DFT results

Calculations on one Y atom on free-standing monolayer 1T-PtS2 with one S vacancy in the upper face (at its deepest site) with r2SCAN+rVV10 yield a z (mid-plane of the sheet = 0) of 0.83 Å, a QB(Y) of 1.94 e, a Hirshfeld magnetic moment of Y of 0.01 μ_B, a total magnetisation of 1 μ_B, a shortest yttrium–platinum distance of 2.62 Å and a shortest yttrium–sulfur distance of 2.66 Å.

Calculations on one Pt adatom on free-standing monolayer h-BN carrying a single Stone-Wales defect (relaxed adsorption geometry, approach from above) with r2SCAN+rVV10 (remark: this method missed its lab check; the atom heals the defect) yield a z (mid-plane of the sheet = 0) of 2.01 Å.

Calculations on single Au atom on unsupported 1H-phase MoSe2 monolayer with a Mo vacancy and three of the Se atoms bonded to it also missing, cut from the upper face (in its most strongly bound position) with r2SCAN+rVV10 yield a z (mid-plane of the sheet = 0) of -0.28 Å, a QB(Au) of -0.24 e, a Hirshfeld magnetic moment of Au of 0.01 μ_B, a total magnetisation of 1 μ_B, a shortest gold–selenium distance of 2.45 Å and a shortest gold–molybdenum distance of 2.91 Å.

Calculations on W single atom + 2 V_S (adjacent, both top layer) in free-standing 1H-MoS2 monolayer (relaxed adsorption geometry, approach from above) with r2SCAN+rVV10 (remark: this method missed its lab check) yield a z (mid-plane of the sheet = 0) of 1.75 Å.

Calculations on single Ru atom on unsupported 1H-phase TaS2 monolayer with one substitutional O at an upper-face S site (activated state for permeation through the membrane) with rev-vdW-DF2 yield a z (mid-plane of the sheet = 0) of -0.85 Å, a QB(Ru) of 0.16 e, a Hirshfeld magnetic moment of Ru of 0.00 μ_B, a total magnetisation of 0 μ_B, a shortest ruthenium–sulfur distance of 2.32 Å and a shortest ruthenium–tantalum distance of 2.42 Å.

Calculations on Sb single atom + V_S(top) in free-standing 1T-HfS2 monolayer (relaxed adsorption geometry, approach from above) with r2SCAN+rVV10 (remark: this method missed its lab check) yield a z (mid-plane of the sheet = 0) of 2.06 Å.

Calculations on one Cu atom on free-standing monolayer 1T-TiS2 with one S vacancy in the upper face (at the transition state for passing through) with r2SCAN+rVV10 yield a z (mid-plane of the sheet = 0) of 0.56 Å, a QB(Cu) of 0.18 e, a shortest copper–titanium distance of 2.50 Å and a deformation energy of the sheet of 0.23 eV.

Calculations on Rh single atom + V_Se(top) in free-standing 1T-PtSe2 monolayer (relaxed adsorption geometry, approach from above) with r2SCAN+rVV10 (remark: this method missed its lab check) yield a z (mid-plane of the sheet = 0) of 1.31 Å.

Calculations on Co single atom + V_Se(top) in free-standing 1T-PtSe2 monolayer (relaxed adsorption geometry, approach from above) with r2SCAN+rVV10 (remark: this method missed its lab check) yield a z (mid-plane of the sheet = 0) of 1.15 Å.

With r2SCAN+rVV10, we obtain for Ni single atom + 2 V_Se (adjacent, both top layer) in free-standing 1H-WSe2 monolayer (relaxed adsorption geometry, approach from above) (remark: this method missed its lab check) a z (mid-plane of the sheet = 0) of 1.62 Å.

With r2SCAN+rVV10, we obtain for one Sn atom on free-standing monolayer 1H-WS2 with a vacancy of one W and three of its S neighbours (cut from the upper face) (where it lands from above) (remark: this method missed its lab check) a z (mid-plane of the sheet = 0) of 2.36 Å.

With rev-vdW-DF2, we obtain for Zr/1H-NbS2 monolayer with one upper-face S monovacancy (one Zr atom, no substrate) (relaxed adsorption geometry, approach from above) (remark: the same calculation in r2SCAN+rVV10 missed its lab check) a z (mid-plane of the sheet = 0) of 2.23 Å.

Calculations on one Ga atom on free-standing monolayer 1T-ZrS2 with one S vacancy in the upper face (where it lands from below) with r2SCAN+rVV10 (remark: this method missed its lab check) yield a z (mid-plane of the sheet = 0) of -3.12 Å.

Calculations on single Cu atom on unsupported 1H-phase WS2 monolayer with one substitutional O at an upper-face S site (relaxed adsorption geometry, approach from above) with r2SCAN+rVV10 (remark: this method missed its lab check) yield a z (mid-plane of the sheet = 0) of 2.70 Å.

Calculations on one Cs atom on a free-standing 1H-WSe2 sheet with an isolated W vacancy (relaxed adsorption geometry, approach from above) with r2SCAN+rVV10 (remark: this method missed its lab check) yield a z (mid-plane of the sheet = 0) of 4.46 Å.

With r2SCAN+rVV10, we obtain for one In atom on free-standing monolayer 1H-MoSe2 with O in place of one Se of the upper face (where it lands from above) (remark: this method missed its lab check) a z (mid-plane of the sheet = 0) of 3.28 Å.

With r2SCAN+rVV10, we obtain for single Sb atom on unsupported 1H-phase MoTe2 monolayer with one substitutional O at an upper-face Te site (adsorption geometry, approach from the underside) (remark: this method missed its lab check) a z (mid-plane of the sheet = 0) of -4.52 Å.

With r2SCAN+rVV10, we obtain for one Ta atom on free-standing monolayer 1H-MoS2 with one S vacancy in the upper face (at the transition state for passing through) a z (mid-plane of the sheet = 0) of -1.43 Å, a QB(Ta) of 1.38 e, a Hirshfeld magnetic moment of Ta of 0.04 μ_B, a total magnetisation of 1 μ_B, a shortest tantalum–sulfur distance of 2.29 Å and a shortest tantalum–molybdenum distance of 2.49 Å.

Calculations on one Kr atom on free-standing monolayer h-BN with a ten-atom hole (two fused rings) whose 8 rim atoms each carry one H (the relaxed defect's two sides differ, and one is called the upper, in its physisorption well on the way out below) with r2SCAN+rVV10 yield a height above the sheet's mid-plane of -2.23 Å, an in-plane radial distance r from the defect center of 0.28 Å, a Bader effective charge of Kr of 0.00 e, a closest Kr···H contact distance between guest and sheet of 3.08 Å, a closest Kr···B contact distance between guest and sheet of 3.92 Å and a maximum displacement d_max of any atom in the sheet of 0.52 Å.

With r2SCAN+rVV10, we obtain for Mn single atom + 2 V_S (adjacent, both top layer) in free-standing 1H-WS2 monolayer (activated state for permeation through the membrane) a z (mid-plane of the sheet = 0) of 0.17 Å, a QB(Mn) of 0.48 e, a Hirshfeld magnetic moment of Mn of 1.72 μ_B, a total magnetisation of 1 μ_B, a shortest manganese–sulfur distance of 2.25 Å and a shortest manganese–tungsten distance of 2.26 Å.

With r2SCAN+rVV10, we obtain for one Al atom on free-standing monolayer 1H-MoS2 with one S vacancy in the upper face (where it lands from below) (remark: this method missed its lab check) a z (mid-plane of the sheet = 0) of -3.28 Å.

Calculations on one Ag atom on free-standing monolayer 1H-MoS2 with one S vacancy in the upper face, at 2% biaxial tension (where it lands from above) with r2SCAN+rVV10 (remark: this method missed its lab check) yield a z (mid-plane of the sheet = 0) of 2.03 Å.

Calculations on one Ti atom on free-standing monolayer 1H-MoS2 with one S vacancy in the upper face, at 6% biaxial tension (where it lands from below) with r2SCAN+rVV10 (remark: this method missed its lab check) yield a z (mid-plane of the sheet = 0) of -1.38 Å.

With r2SCAN+rVV10, we obtain for isolated Y atom on free-standing monolayer octahedral (1T) PtSe2 with one Pt site vacant (adsorption geometry, approach from the underside) (remark: this method missed its lab check; the atom pulls one of the sheet's from its place) a z (mid-plane of the sheet = 0) of -1.62 Å.